{"compound": "trigonal Hf2 O6 Ti1", "space_group": "P-3m1", "system": "at the lattice parameters of Hf2ZrO6", "method": "SCAN", "electron effective mass [electron masses]": 2.60}